Ta2Hf3Se10 (C2/m, #12); r2SCAN+rVV10; N(E) within ~0.4 eV of EF 0.283 states/eV per atom
CdMg2N2 (I4/mmm, #139), (110) slab, 6.6 Å film; DFT (PBEsol); ionisation energy 4.29 eV
SnBaS3 (Pnma, #62), (001) slab, 14.5 Å film; PET-MAD-S 1.6 (machine-learned potential); surface energy 0.64 J/m2
CoAgCl3, neutral Vac_Ag defect in a sheet, 20-atom cell; DFT (PBEsol) (remark: not the ground state; doubtful); work function φ 6.13 eV
Ti8C4N3O (R-3m, #166); hybrid DFT (HSE06); N(E) within ~0.4 eV of EF 0.263 states/eV per atom
AlNiPtMg (F-43m, #216), (110) slab, 8.5 Å film; DFT (PBEsol); surface energy 1.39 J/m2
ordered CaGe0.5Si0.5N2 (I-4, #82), Ga_Si defect, 1 in 4; DFT (r2SCAN); computed max. energy gap near EF 3.567 eV; computed HOMO-LUMO energy gap ΔEHL 0.000 eV
Hf4GaC2Se (P-6m2), Pb substituting for Ga, 1 in 4; r2SCAN+SOC; N(E) within ~0.4 eV of EF 0.228 states/eV per atom